First-principles data

Compound & Space group & Method & Crystal density [g/cm^3] & ΔE vs. competing phases [meV per atom] & Cohesive energy [eV atom⁻¹] & experiment \\
\hline
magnesium cobalt hydride & I4mm, #107 & r²SCAN & 2.92 & 12 & 2.77 & Mg2CoH5 (P4/nmm): density = 2.82 g/cm³ \\